{"compound": "IrO2", "system": "neutral Ir vacancy in a sheet, 36-atom cell", "method": "r2SCAN", "work function [eV]": 6.81}
{"compound": "calcite-type CoCO3", "system": "neutral point defect V_O, 40 atoms/cell", "method": "r2SCAN", "remark": "doubtful", "calculated widest gap near the Fermi level [eV]": 1.367}
{"compound": "orthorhombic HfSc2N3", "space_group": "No. 71", "method": "PET-OMAD-S (machine-learned potential)", "shear modulus (Hill average) [GPa]": 176.3, "Young's modulus (Hill average) [GPa]": 413.8, "highest zone-centre vibration of the computed cell [cm⁻¹]": 582.4, "energy of mixing from HfN and ScN in the Fm-3m structure [meV/atom]": -82.41, "Poisson's ratio (Hill average)": 0.174, "longitudinal speed of sound in a polycrystal [km/s]": 7.614}
{"compound": "ZnCd2Ga2GeO8", "space_group": "Cm", "method": "PBE", "remark": "doubtful: the cell and its end members may not have kept one structure", "energy of mixing from Cd3Ga2GeO8 and Zn3Ga2GeO8 in the Cm structure [meV/atom]": -12.32}